With PBEsol (partly with r2SCAN force constants) + T-matrix and Boltzmann transport, we obtain for the point defect S_O in bromellite (BeO) (defect charge q = 0, n_def = 1 × 10^20 cm^-3, orientation-averaged) (remark: the same calculation in r2SCAN missed its lab check) a reduction in lattice thermal conductivity at room temperature of 41 % and a 300 K thermal resistivity rise due to defects of 1.8 m K/kW.
Calculations on a substitutional nitrogen impurity (N_O) in amorphous In-Ga-Zn-O of composition In:Ga:Zn = 10:1:1 (first shell of the O site before the defect is introduced: Ga at 1.83 Å, Zn at 1.94 Å, In at 2.13 Å) with DFT-r2SCAN (remark: a learned potential made the glass; not checked against measurements, and a related check on crystals missed; a single hole may be bound too weakly; one site in one model; may include the glass's own relaxation) yield an effective U parameter (correlation energy) of 0.81 eV.